First-principles data

We ran r2SCAN meta-GGA on wurtzite Al0.67Sc0.33N with Mg on 18.8% of the cation sites and compensating vacancies on 6.25% of the N sites (stress-free, one quasi-random Al23Sc16Mg9N45 cell) (remark: the same calculation in r2SCAN+rVV10 missed its lab check) and found that its ordinary component of the high-frequency dielectric tensor, E ⊥ c is 4.96 and its electronic dielectric constant along [0001] is 5.27.